According to r²SCAN, Cu3(PO4)2 (P2_1/c, #14) has a separation of the two highest valence bands in the VBM spin channel of 0.04 eV.

At the r²SCAN level, BiRuO4 (C2/c, #15) shows a separation of the two highest valence bands in the VBM spin channel of 0.51 eV.

At the r2SCAN+U level, Ca2NiIrO6 (P2_1/c, #14) shows a separation of the two highest valence bands in the VBM spin channel of 0.01 eV.

According to r2SCAN+U+rVV10, YFe2Br8 (Cm, #8) has a separation of the two highest valence bands in the VBM spin channel of 0.11 eV.